DFT results

compound & symmetry & system & method & free path beyond which half of the heat is carried at 300 K by the Boltzmann equation in a learned potential [nm] \\
\hline
HfSe3 & P21/m & temperature: 300 & Boltzmann equation in PET-OMAD (on a structure that the potential relaxed and DFT didn't) & 18.9 \\
TaVFe$_{4}$Al$_{2}$ & P4/mmm & temperature: 300 & Boltzmann equation in PET-OMat (on a structure that the potential relaxed and DFT didn't) & 73.1 \\
SrTa2S4 & Imm2 & temperature: 300 & Boltzmann equation in PET-MAD (on a structure that the potential relaxed and DFT didn't) & 67.2 \\
YbHfB$_{2}$O$_{6}$ & R$\bar{3}$ & temperature: 300 & Boltzmann equation in PET-OMat (on a structure that the potential relaxed and DFT didn't) & 31.9 \\